Simulation summary

crystal  case  theory  result
gaseous Pb(OH)3⁺  singlet, cation of: trihydroxolead  ωB97X-D3(BJ)  Hirshfeld atomic charge of Pb 1.13 e; partial charge per OH ligand by Hirshfeld partitioning -0.04 e
gaseous Pb(OH)⁺  singlet, cation of: hydroxolead  ωB97X-D3(BJ)  Hirshfeld atomic charge of Pb 1.15 e; hydroxo ligand Hirshfeld charge q(OH) -0.15 e